Computed values

* freestanding Hf₀.₅Zr₀.₅O₂ membrane with (001) faces and 6 cation layers, derived from the monoclinic P21/c polymorph, 1 NH₃ adsorbed on each side of the slab per 27 Å² cell, alternating Hf and Zr cation planes: r²SCAN+rVV10 (remark: not checked against measurements; sensitive to the arrangement of H) absolute vacuum-level difference between the two surfaces 0.15 eV, ionisation energy change ΔIE from the bare film (bulk band-edge reference, two-face average) -1.17 eV
* Pca2_1 HfO₂ (100) slab in vacuum (6 cation layers), bulk P along [001], NH₃ surface density of 1 per 25 Å² on each of the two faces: HSE06 on r²SCAN+rVV10 geometries (remark: not checked against measurements; sensitive to the arrangement of H) absolute vacuum-level difference between the two surfaces 1.23 eV, ionisation energy change ΔIE from the bare film (bulk band-edge reference, two-face average) -1.94 eV
* free-standing (112) slab of tetragonal (P42/nmc) ZrO₂ with 8 cation layers, indexing cell 3.6 Å × 3.6 Å × 5.2 Å, H₂O uptake of 5 per 37 Å² per side: r²SCAN on r²SCAN+rVV10 geometries (remark: not checked against measurements; it may have no barrier to the lower form; some molecules are loosely bound and turn easily; sensitive to the arrangement of H; only metastable) absolute vacuum-level difference between the two surfaces 0.01 eV
* a free-standing (001) film of 10 cation layers cut from rutile (P42/mnm) TiO2, 2×2 cell, with 12 H2O taken up on each face per 84 Å² cell: PBEsol on r²SCAN+rVV10 geometries (remark: not checked against measurements; some molecules are loosely bound and turn easily; sensitive to the arrangement of H) absolute vacuum-level difference between the two surfaces 0.03 eV